* ZnHfS2O (space group Cc, No. 9): vdW-DF3-opt2 (remark: doubtful: the cell and its end members may not have kept one structure) mixing energy relative to ZnHfO3 and ZnHfS3 in the R3c structure -2.442 meV/atom